{"formula": "(101) surface of α-cristobalite SiO₂ with 4.9 Q³ silanols/nm²", "case": "band of the bend of OH bonded to Si (the highest in wavenumber of 3 such; one mode per cell) at the reacting site after the step O-H* + SiMe2(NMe2)2 → O-SiMe(NMe2)2* + CH4, in-plane cell area of 1.6 nm²", "xc": "DFT-PBEsol", "remark": "not checked against measurements; the product may have lower forms", "surface-normal component of the infrared intensity per cell [km/mol]": 74}
{"formula": "amorphous InGaZnO₄", "case": "O atom (bonded to 2 Ga and 1 Zn; 3.00 Å from the defect) at an O vacancy (charge 0; the missing O was bonded to 1 In, 1 Ga and 2 Zn; nearest metals Ga at 1.5 Å, Zn at 1.7 Å, In at 2.3 Å, Zn at 2.6 Å and Zn at 3.3 Å)", "xc": "HSE06 on r²SCAN geometries", "remark": "such values missed their lab check; a learned potential made the glass", "¹⁷O C_Q [MHz]": 6.23}